First-principles data

Crystal & System & Method & Remark & Result \\
\hline
amorphous In-Ga-Zn oxide (In:Ga:Zn = 5:1:3) & O atom (neighbours In at 2.03 Å (which has 5 O), In at 2.17 Å (5 O), In at 2.36 Å (7 O), In at 2.38 Å (5 O); 1.8 Å from the defect) at an O vacancy holding one H (charge -1; as H on metal; the missing O was bonded to 3 In and 1 Zn; nearest metals In at 1.7 Å, Zn at 2.1 Å, In at 2.5 Å, In at 2.6 Å and In at 3.4 Å) & r2SCAN ΔSCF & not checked against measurements; a learned potential made the glass; it may ionize in a larger cell; metals trap two of the electrons, and in HSE06 such forms are almost never as stable as charge +1; without the cell's charged background, about 0.2 eV higher per unit of positive charge & core-level O 1s binding-energy shift (relative to its element's mean in the defect-free film) -0.88 eV \\
isolated neutral Al–La diatomic system & lowest electronic state found, classical scattering, repulsive part of the potential, vs. center-of-mass energy & scalar-relativistic r2SCAN & not checked against measurements & momentum-transfer cross section (at 100 eV) 4.49 Å²; momentum-transfer cross section (at 300 eV) 2.49 Å²; momentum-transfer cross section (at 1000 eV) 1.23 Å²; momentum-transfer cross section (at 3000 eV) 0.582 Å² \\
amorphous Ga-Zn mixed oxide with a molar Ga-to-Zn ratio of 5:1 & Ga atom (bonded to 5 O; 2.59 Å from the defect) at an O vacancy holding two H (charge +2; as one H on metal and a hydroxyl; the missing O was bonded to 2 Ga and 2 Zn; nearest metals Ga at 1.8 Å, Zn at 2.2 Å, Ga at 2.3 Å, Zn at 2.5 Å and Ga at 3.2 Å) & HSE06 on r2SCAN geometries & such values missed their lab check; a learned potential made the glass & quadrupole coupling C_Q of ⁷¹Ga 8.7 MHz \\
the aqueous reaction HF + Si(OH)3(OB(OH)2) → B(OH)3 + SiF(OH)3 & undissociated molecules at 1 mol/L in pure water, no explicit solvent & DLPNO-CCSD(T)/CBS//B3LYP-D4 plus ωB97M-V/SMD solvation & ωB97M-V favors borates' fluorination far too much, to judge by measurements; the continuum hydrates HF too weakly & Gibbs energy of reaction at 25 °C -44.7 kJ/mol \\
the coincidence interface of Cu(111) with two sheets of graphene & matched at 12:13 surface cells, rotated by 16.1°, graphene strained by -1.5% and -1.5% & rev-vdW-DF2 & the same calculation in r2SCAN missed its lab check; an idealized interface & work of adhesion 0.37 J/m² \\
the gas-phase reaction cyclo[CH(CH3)CH2CH2CH2CH2CH2] → cyclo[CH(CH3)CH2CH2CH2CHCH] + H2 & - & RPBE//PBE0-D3(BJ) & not checked against measurements & reaction enthalpy at 298 K 99.3 kJ/mol \\
gas-phase reaction TaO(OEt)3 → TaO(OEt)2 + OEt & - & ωB97M(2)//PBE0-D3(BJ) & not checked against measurements & bond dissociation enthalpy at 298 K 478.7 kJ/mol \\
wurtzite AlN co-doped with Ca (25% of cation sites) and Ti (25% of cation sites) & 0 GPa, Al$_{24}$Ca$_{12}$Ti$_{12}$N$_{48}$ quasirandom supercell, single configuration, one polar domain & r2SCAN+rVV10 & not checked against measurements & elastic constant C11 248 GPa; elastic constant C12 133 GPa; elastic constant C13 115 GPa; elastic constant C33 195 GPa; elastic constant C44 78 GPa \\